Calculations on oxygen vacancy near the Al2O3/GaN(0001) interface (1.1 Å into the amorphous Al2O3 from interface 2, the N face, (000-1), of GaN against Al2O3, at a site bonded to 3 Al) with HSE06 (remark: one site in one model; a nearby site is lower; a lower state of another sort isn't counted; a lower structure may be missing; this method missed its lab check; includes rebonding) yield a defect level above the GaN VBM for a change of charge from +2 to +1 with atoms frozen in the initial-state geometry of 3.24 eV, a relaxation energy after the vertical transition from charge +2 to +1 of 2.01 eV, a defect level above the GaN VBM for a change of charge from +1 to +2 with atoms frozen in the initial-state geometry of 0.57 eV, a relaxation energy after the vertical transition from charge +1 to +2 of 0.66 eV and a total mass-weighted displacement, +2/+1 of 11.3 amu^½ Å.